{"compound": "triclinic C6H6Al2F2O4", "space_group": "P-1", "method": "DFT-LDA", "computed minimum direct band gap [eV]": 3.486}
{"compound": "InSb", "system": "+1.6% (110) biaxial strain, out-of-plane dimension fixed", "method": "HSE", "remark": "doubtful: the k-mesh, or the interpolation on it, may be too coarse", "strain-induced change in total energy [meV per atom]": 7.521, "direction-averaged in-plane stress σ_ip (positive for tension) [GPa]": 1.877}
{"compound": "monoclinic Zr6C3N2", "space_group": "C2/m", "method": "r²SCAN", "formation enthalpy [eV/atom]": -1.42}
{"compound": "Ca2PdCuP2", "space_group": "P-6m2", "system": "+2% biaxial strain in the (0001) plane", "method": "GGA-PBEsol", "mean atomic volume [Å3/atom]": 19.2}
{"compound": "Sn3Sb2Se3Te3", "space_group": "C2/m", "method": "GGA-PBEsol", "mean atomic volume [Å3/atom]": 29.0}
{"compound": "tetragonal BaTa4S6", "space_group": "P4/mmm", "method": "r²SCAN", "density of states N(E) averaged over approximately E_F ± 0.4 eV [states/eV per atom]": 0.269, "G_Hill [GPa]": 69.39, "VRH-averaged elastic modulus E [GPa]": 171.6, "C11 [GPa]": 288.6, "C12 [GPa]": 48.06, "C13 [GPa]": 51.51}
{"compound": "Na2InGaTe4", "space_group": "Fmm2", "method": "r²SCAN", "mean atomic volume [Å3/atom]": 36.1}
{"compound": "orthorhombic InGa3AsSb3", "space_group": "Amm2", "method": "r²SCAN+D3(BJ)", "remark": "doubtful: the gap is so narrow that the bands may be inverted", "hole effective mass m_h* harmonically averaged over directions [m_0]": 0.061}